{"formula": "Pb4GaTaO8", "sg": "Cmmm", "case": "at 4 GPa", "xc": "GGA-PBEsol", "harmonic mean of the directional hole effective masses [m_0]": 0.420}
{"formula": "orthorhombic Cu2ZnGaTe4", "sg": "Ama2", "xc": "r2SCAN+SOC", "remark": "doubtful: it includes the strain energy of another functional's geometry", "E_form [eV/atom]": -0.32}